DFT results

Crystal  Symmetry  Case  Theory  Result
Ca2PdNiZn  Imm2, orthorhombic  (001)-plane biaxial strain: +3%  DFT-LDA  DOS within ~0.2 eV of EF 0.478 states/eV per atom; elastic strain energy 10.94 meV atom⁻¹; average in-plane stress (σxx + σyy)/2 (tensile > 0) 3.179 GPa
ordered Ti2Ge0.5Si0.5C  P-6m2, hexagonal  -  HSE06 hybrid DFT  DOS within ~0.2 eV of EF 0.283 states/eV per atom
HfIr  P4/mmm, tetragonal  at the lattice parameters of NbIr  PBEsol+SOC  DOS within ~0.2 eV of EF 0.807 states/eV per atom; avg. Fermi velocity vF 6.005 10⁵ m/s
Ti3WC2As2  P3m1, trigonal  -  rSCAN  DOS within ~0.2 eV of EF 0.219 states/eV per atom
VPd  Pmma  -  r2SCAN meta-GGA  DOS within ~0.2 eV of EF 1.200 states/eV per atom; avg. Fermi velocity vF 2.888 10⁵ m/s
Ti2TaLi  P4/mmm, tetragonal  at the lattice parameters of Ti2TaZn  r2SCAN meta-GGA  DOS within ~0.2 eV of EF 1.329 states/eV per atom; avg. Fermi velocity vF 2.532 10⁵ m/s; Drude plasma energy ħω_p averaged over directions 4.292 eV; ab-plane unscreened plasma frequency 4.562 eV; c-axis Drude plasma frequency 3.695 eV; ρ0λ averaged over transport directions 8.791 10⁻¹⁶ Ω m²
InGeTe2  R-3m, rhombohedral  -  r2SCAN meta-GGA  DOS within ~0.2 eV of EF 0.387 states/eV per atom; avg. Fermi velocity vF 7.644 10⁵ m/s
MoPt2-type VPt2  -  (010)-plane biaxial strain: -2.25%  SG4  DOS within ~0.2 eV of EF 0.634 states/eV per atom; avg. Fermi velocity vF 5.095 10⁵ m/s; elastic strain energy 17.80 meV atom⁻¹; average in-plane stress (σxx + σyy)/2 (tensile > 0) -9.247 GPa
CaZrSb2  R3m  -  optB86b-vdW  DOS within ~0.2 eV of EF 0.315 states/eV per atom; avg. Fermi velocity vF 5.181 10⁵ m/s
ordered Ga0.75Al0.25P0.5Sb0.5  P3m1, trigonal  uniaxial ε_[11-20] = +2%, ε⊥ = 0  r2SCAN meta-GGA  DOS within ~0.2 eV of EF 0.025 states/eV per atom; elastic strain energy 3.506 meV atom⁻¹; uniaxial stress σ (positive in tension) 2.243 GPa
Ra2LaMoO6  Fm-3m  -1% biaxial strain in the (001) plane  SCAN+rVV10  DOS within ~0.2 eV of EF 0.393 states/eV per atom; elastic strain energy 3.309 meV atom⁻¹; average in-plane stress (σxx + σyy)/2 (tensile > 0) -3.123 GPa
Ti3MnFe2  P4/mmm, tetragonal  -  MGGAC  DOS within ~0.2 eV of EF 0.402 states/eV per atom; spin polarization near the Fermi level -58.26 %; largest single-site spin moment (m_max) 1.470 Bohr magnetons